| Crystal | Space group | Theory | Result |
|---|---|---|---|
| ordered Hg0.6Zn0.4Te | R3m | HISS | computed Eg (direct) 0.849 eV; hole effective mass (harmonic mean over directions) 0.147 mₑ |
| Zr6RuTe2 | P-62m | LDA | cell volume per atom 20.7 Å³/atom |